crystal  case  theory  remark  passivation reaction energy at the midgap Fermi level of amorphous InGaZnO4, chemical potential set by H2 molecules (negative if exothermic) [eV]
Al on Ga's site with added H near the interface of amorphous SiO2 on amorphous InGaZnO4  2.6 Å into the amorphous InGaZnO4 from interface 1  HSE06  one site in one model; not checked against measurements  -2.09